DFT results

- MnNi5 (space group Cmmm, #65): PBEsol+DMFT largest local d moment surviving at long times in the paramagnet 3.485 μB, largest instantaneous d-shell magnetic moment 3.656 μB
- FeIr2 (space group P2_1/m, #11): HLE17 density of states N(E) averaged over approximately EF ± 0.4 eV 0.928 states/eV per atom, max. atomic spin moment ms 3.081 μB
- IrCo4 (space group I4/mmm, #139): PET-OMat-S (machine-learned potential) (remark: without LO-TO splitting) highest-frequency Γ mode without LO–TO splitting 245 cm⁻¹
- YTaN2O (space group Pmc21): SevenNet-0 (machine-learned potential) V/N 12.6 Å^3/atom
- Hf2TiTe6 (space group C2/m, #12): r2SCAN+D3(BJ) avg. interlayer spacing 6.936 Å
- TiNb4 (space group C2/m), (100) surface, 13.4 Å film: N12 work function 3.41 eV
- Mg2Cd3S3Se2 (space group Imm2): DFT-HSE06 calculated maximum gap around the Fermi energy 2.337 eV, calculated gap between the highest occupied and lowest unoccupied levels 2.337 eV
- Ti3Ir2NiInAl2 (space group Amm2, #38), neutral vacancy on the Ti sublattice (site 2 of 2), 27-atom supercell: DFT-r2SCAN average displacement of first-nearest-neighbor atoms away from the defect site -0.043 Å, largest displacement of a host atom 0.225 Å
- TiSi (space group Cmmm), neutral Ti vacancy, 32-atom cell: r2SCAN+rVV10 density of states N(E) averaged over approximately EF ± 0.4 eV 0.574 states/eV per atom
- CrFeCo2 (space group C2/m): PET-OMat-S (machine-learned potential) V/N 10.9 Å^3/atom
- HfZrGe2O8 (space group Pm): DFT-PBEsol calculated maximum gap around the Fermi energy 2.012 eV, calculated gap between the highest occupied and lowest unoccupied levels 2.012 eV
- Ti2NbAl9 (space group C2/m, #12), Al-site Sn (site 2 of 5), 1-in-27 replacement: DFT-r2SCAN substitution energy E_sub 0.57 eV
- TiMnGa4 (space group P4/mmm, #123), Ti-site vanadium, 1-in-4 replacement: DFT-r2SCAN (remark: doubtful: the cells may be in different spin or electronic states, so their differences needn't come from the stated change) substitution energy E_sub -0.02 eV
- MnFe (space group P-6m2, #187), Fe-site Cr, 1-in-18 replacement: SevenNet-l3i5 (machine-learned potential) substitution energy E_sub -0.50 eV
- Sc4SnGeN (space group Cmcm, #63): DFT-PBEsol calculated E_gap 0.00 eV
- Fe7Co (space group Fmmm, #69): DFT-PBEsol (remark: doubtful) density of states N(E) averaged over approximately EF ± 0.4 eV 1.435 states/eV per atom, near-EF spin polarization 4.10 %, max. atomic spin moment ms 1.232 μB
- Hf3Zr2S6Se4 (space group P3m1, #156), neutral vacancy on the Se sublattice (site 3 of 4), 45-atom supercell: HLE16 calculated gap between the highest occupied and lowest unoccupied levels 0.000 eV
- (0001) Ti3AsSe3 surface (space group P6_3/m, #176), 8.8 Å thin film: DFT-r2SCAN calculated E_gap 0.00 eV
- Al3PAs2 (space group P6_3mc, #186), As-site Ge (site 1 of 2), 1-in-16 replacement: DFT (LDA) (remark: doubtful: the moment doesn't fit the electron count, so bands are partly filled on this k-mesh) calculated maximum gap around the Fermi energy 1.096 eV, calculated gap between the highest occupied and lowest unoccupied levels 0.000 eV
- (001) RbTlAu2I4 surface (space group I222, #23), 13.0 Å thin film: HISS+SOC calculated lowest direct bandgap 3.459 eV
- (001) Gd2SCl4 surface (space group C2/c, #15), 3.4 Å thin film: HISS conduction band minimum below the vacuum level 2.88 eV
- SnGeSi7C3 (space group Cm, #8): vdW-DF2 (remark: doubtful: it includes the strain energy of another functional's geometry) heat of formation 0.48 eV atom⁻¹
- Mg5Y (space group R32), neutral Mg vacancy (next to 9 Mg and 3 Y), 24-atom cell: DFT-r2SCAN density of states N(E) averaged over approximately EF ± 0.4 eV 0.664 states/eV per atom
- BaPb3Mg2F12 (space group Amm2, #38): DFT-r2SCAN (remark: doubtful: the cell and its end members may not have kept one structure) energy relative to the composition-weighted average of Ba2MgF6 and Pb2MgF6 in their I4/mmm forms -10.77 meV per atom
- In2Ga3P3As2 (space group Cm, #8), Ga-site Cd (site 2 of 3), 1-in-9 replacement: r2SCAN+D3(BJ) (remark: doubtful) substitution energy E_sub 1.04 eV
- Ca2In2Bi3, (001)-cut slab, ~10 Å thick ({0001} of the parent hexagonal lattice), outermost In replaced by Ga: DFT-HSE06 (remark: doubtful) work function 4.40 eV
- B2NP (space group Pmc21), (110) surface, 5.0 Å film: HLE17 conduction band minimum below the vacuum level 3.85 eV
- V4O2HF7 (space group P1): DFT-r2SCAN magnetization M 0.57 Bohr magnetons per atom
- NbPd12Sn3 (space group P4/mmm), neutral Pd vacancy (site 4 of 5), 32-atom cell, from the pure elements: optB86b-vdW (remark: doubtful: it includes the strain energy of another functional's geometry) defect formation enthalpy ΔHf 1.95 eV
- (100) Ra2TeF2 surface (space group I4/mmm, #139), 8.9 Å thin film: DFT-r2SCAN ionization potential 2.29 eV
- (10-10) Sc6IrAs2 surface (space group P-62m, #189), 12.6 Å thin film: BEEF-vdW density of states N(E) averaged over approximately EF ± 0.2 eV 1.176 states/eV per atom
- (010) Al3BNP3 surface (space group Cm, #8), 5.2 Å thin film: PET-OMAD-S+D3(BJ) (machine-learned potential) surface energy per unit area 1.17 J m-2